Ca1 Mn1 Ru1 Si2 (space group I-4m2, No. 119) was studied in r2SCAN, where its calculated band gap equals 0.00 eV.
Platinum incorporated on the nickel sublattice (site 1 of 3) in Au1 Ni3 Zr8 (space group C222, No. 21) (1-in-9 replacement) was studied in HSE06, where its DOS within ~0.4 eV of E_F equals 0.837 states/eV per atom.
An isolated sheet of Hf2 Se4 Te2 Ti1 (space group C2/m, No. 12) (number of layers: 2) was studied in HSE06+D3(BJ), where its DOS within ~0.2 eV of E_F equals 0.139 states/eV per atom.
Within LDA, neutral copper on the silver site in Ag2 Cu1 Se4 Sn1 (space group I-42m, No. 121) (32-site supercell, all Δμ = 0 relative to the elemental phases) (remark: doubtful: it includes the strain energy of another functional's geometry) is found to have a formation energy E_f of -0.04 eV.
A neutral vacant magnesium site (next to 2 Bi and 10 Mg) in Bi1 Mg14 Mn1 (space group P-6m2, No. 187) (32-site supercell, all Δμ = 0 relative to the elemental phases) was studied in r2SCAN, where its formation energy E_f equals 0.51 eV.
The (100) face of Bi1 Ca2 Pd2 (space group C2/c, No. 15) (14.6 Å slab) was studied in PBEsol, where its E_surf equals 0.86 J m-2.
The (100) face of Ba1 Si2 Zn2 (space group I4/mmm, No. 139) (4.4 Å slab) was studied in PBEsol+D3, where its workfunction equals 3.13 eV.
Within vdW-DF3-opt2, Ga1 O1 Sc3 (space group P63/mmc, No. 194) is found to have a DOS within ~0.4 eV of E_F of 0.808 states/eV per atom.